Simulation summary

At the r²SCAN+rVV10 level, one sodium atom on a suspended hexagonal BN single layer containing a double vacancy (at its landing site) (remark: this method missed its lab check) shows a distance from the sheet's mid-plane of 1.72 Å.
At the RPBE level, Ag at the Cu(111)/α-quartz SiO₂(0001) coincidence interface with O-terminated SiO₂ (1 solute per 0.66 nm², 4:1 surface unit cell match, twist angle 0°, SiO₂ strain 2.8% and 2.8%) (remark: not checked against measurements; an idealized interface, with no sites tried inside the SiO2) shows a segregation energy from a substitutional site in bulk Cu (negative if bound) (most stable site) of -0.23 eV.
At the LAK on r²SCAN geometries level, an H atom (of a hydroxyl; nearest O at 0.980 and 1.90 Å; its O has Ga at 1.89 Å (which has 4 O), Zn at 2.14 Å (4 O), Zn at 2.43 Å (4 O)) at interstitial H (charge -1; as a hydroxyl; nearest metals Ga at 2.3 Å, Ga at 2.4 Å, Ga at 2.7 Å, Zn at 2.7 Å and Zn at 2.7 Å) in glassy InGaZnO₄ (remark: such values missed their lab check, which had only other elements; a learned potential made the glass; the structure isn't a minimum in HSE06; it may ionize in a larger cell; metals trap two of the electrons, and in HSE06 such forms are almost never as stable as charge +1; includes a lasting rearrangement of the glass) shows a quadrupole coupling C_Q of ²H of 0.250 MHz and a field-gradient asymmetry η of 0.08.
According to r²SCAN, Cl at the Mo(110)/α-quartz SiO₂(0001) coincidence interface with O-terminated SiO₂ (most stable site, solute coverage 1 atom per 1.19 nm², 17:6 coincidence cell, 4.7° rotation, SiO₂ strained -0.9% and -4.3%) (remark: an idealized interface, with no sites tried inside the SiO2; the partner has distorted) has a shortest Cl-Mo distance from the solute of 2.43 Å, a shortest Cl-O distance from the solute of 2.74 Å, a shortest Cl-Si distance from the solute of 3.10 Å, a Bader charge of the Cl solute of -0.58 e and a Voronoi volume of the Cl solute of 16.8 Å³.